Simulation summary

crystal; system; theory; remark; result
gas-phase reaction CHCl3 → CHCl2 + Cl; -; r2SCAN-D4//PBE0-D3(BJ); -; bond dissociation enthalpy at 298 K 291.9 kJ/mol
gas-phase reaction Hf(SiMe3)Cl3 → HfCl3 + SiMe3; -; ωB97M(2)//PBE0-D3(BJ); not checked against measurements; bond dissociation enthalpy at 298 K 259.4 kJ/mol
gas-phase reaction In(NEt2)3 → In(NEt2)2 + NEt2; -; CCSD(T)//PBE0-D3(BJ); not checked against measurements; bond dissociation enthalpy at 298 K 238.9 kJ/mol
gas-phase reaction Sn(NEtMe)4 → Sn(NEtMe)3 + NEtMe; -; r2SCAN-D4//PBE0-D3(BJ); not checked against measurements; bond dissociation enthalpy at 298 K 186.3 kJ/mol
the gas-phase reaction InMe → In + Me; -; ωB97M-V//PBE0-D3(BJ); "not checked against measurements; spin-orbit coupling is treated only roughly"; "bond dissociation enthalpy at 298 K 217.8 kJ/mol; Gibbs energy change on reaction at 298 K and 1 bar 185 kJ/mol; Gibbs energy change on reaction at 500 K and 1 bar 163 kJ/mol; Gibbs energy change on reaction at 700 K and 1 bar 140 kJ/mol"
gas-phase reaction SiF4(AsH3) → SiF4 + AsH3; -; ωB97M-V//PBE0-D3(BJ); "not checked against measurements; a ligand is only loosely held"; "bond dissociation enthalpy at 298 K 2.8 kJ/mol; Gibbs energy change on reaction at 298 K and 1 bar -25 kJ/mol; Gibbs energy change on reaction at 500 K and 1 bar -48 kJ/mol; Gibbs energy change on reaction at 700 K and 1 bar -71 kJ/mol"
the gas-phase reaction Si(OMe)3(OtBu) → Si(OMe)2(OtBu) + OMe; -; r2SCAN-D4//PBE0-D3(BJ); not checked against measurements; bond dissociation enthalpy at 298 K 481.7 kJ/mol
gas-phase reaction IrCp(cod) → IrCp + cod; cod: 1,5-cyclooctadiene; PBE0-D3(BJ); not checked against measurements; "bond dissociation enthalpy at 298 K 501.4 kJ/mol; reaction entropy at 298 K and 1 bar 213 J/(mol K)"
gas-phase reaction ZnHBr → ZnH + Br; -; ωB97M-V//PBE0-D3(BJ); -; "bond dissociation enthalpy at 298 K 391.9 kJ/mol; Gibbs energy change on reaction at 298 K and 1 bar 355 kJ/mol; Gibbs energy change on reaction at 500 K and 1 bar 330 kJ/mol; Gibbs energy change on reaction at 700 K and 1 bar 306 kJ/mol"
gas-phase reaction ZrCl2 → ZrCl + Cl; -; ωB97M-V//PBE0-D3(BJ); "not checked against measurements; a ground state's spin is unsure; spin-orbit coupling is treated only roughly"; "bond dissociation enthalpy at 298 K 521.1 kJ/mol; Gibbs energy change on reaction at 298 K and 1 bar 489 kJ/mol; Gibbs energy change on reaction at 500 K and 1 bar 465 kJ/mol; Gibbs energy change on reaction at 700 K and 1 bar 441 kJ/mol"
gas-phase reaction CrO2(OtBu)2 → CrO2(OtBu) + OtBu; -; ωB97M-V//PBE0-D3(BJ); "not checked against measurements; unsure, as CCSD(T) disagrees"; "bond dissociation enthalpy at 298 K 282.1 kJ/mol; Gibbs energy change on reaction at 298 K and 1 bar 216 kJ/mol; Gibbs energy change on reaction at 500 K and 1 bar 170 kJ/mol; Gibbs energy change on reaction at 700 K and 1 bar 124 kJ/mol"
gas-phase reaction PtCl2(tmeda) → PtCl(tmeda) + Cl; tmeda: tetramethylethylenediamine; r2SCAN-D4//PBE0-D3(BJ); not checked against measurements; bond dissociation enthalpy at 298 K 394.1 kJ/mol